DFT results

Q: What does r2SCAN+rVV10 give for BaCu [P6$_{3}$/mmc]?
A: The elastic shear modulus is 7.4 GPa, the Young modulus is 19.6 GPa, the Poisson's ratio ν is 0.33, the volumetric mass density is 4.79 g/cm3, the bulk modulus of elasticity is 18.0 GPa and the elastic anisotropy index Aᵁ is 2.9.

Task: estimate the r²SCAN result for WC-type zirconium monosulfide.
Answer: solar absorptivity of the opaque material 52 %, T$_{lum}$ (film thickness 10 nm) 25 %, hyperbolic bandwidth 0.00 eV and average interband ε₂ between 800 and 2500 nm 15

Task: estimate the r2SCAN+rVV10 result for Rb$_{2}$ReI$_{2}$Cl$_{4}$ [C2/m].
Answer: hole effective mass at 9° from the normal to the ab plane 2.6 m0, m*$_{h}$,b 3.0 m0 and hole band mass in a direction inclined at 9° to [100] 3.6 m0

Q: What does r²SCAN give for SrRuTeO6 [P312]?
A: The energy separation to the next valence band of the same spin is 0.66 eV.

Q: What does r2SCAN+rVV10 give for Y$_{5}$SnSe$_{5}$ [C2/m]?
A: The formation enthalpy is -1.93 eV/atom.

Q: What does r²SCAN give for PdZn$_{5}$ [Cmmm]?
A: The CIELAB lightness L* is 87, the CIELAB red-green coordinate a* is 1, the b* value is 3 and the C*$_{ab}$ is 3.

Task: estimate the r²SCAN result for KAlP$_{4}$O$_{12}$ [C2/m].
Answer: electron effective mass m* 0.56 m0

Q: What does r²SCAN give for ScMg$_{2}$Ag [F$\bar{4}$3m]?
A: The Re ε$_{r}$ at 633 nm wavelength is -2.4 and the imaginary relative permittivity (2nk) at 633 nm is 13.